Computed values

[HSE06] NiCu6 (space group No. 12): average DOS within approximately ±0.2 eV of the Fermi level = 0.279 states/eV per atom
[PBEsol] CoCu5Al (space group I4mm): average DOS within approximately ±0.2 eV of the Fermi level = 0.587 states/eV per atom, electron spin polarization in an energy window around E_F = -48.70 %, highest spin moment of any atom = 1.558 Bohr magnetons
[r2SCAN] ZrN (space group No. 194): average DOS within approximately ±0.2 eV of the Fermi level = 0.212 states/eV per atom
[LDA] Ca3Cd2As4 (space group No. 12): average DOS within approximately ±0.2 eV of the Fermi level = 0.150 states/eV per atom